First-principles data

At the HSE level, orthorhombic ordered SrYCuSe0.5S0.5Te2 (Amm2, #38) (remark: doubtful: it includes the strain energy of another functional's geometry) shows an E$_{mix}$ (ref. SrYCuSeTe$_2$ and SrYCuSTe$_2$, both Cmcm) of 0.298 meV per atom.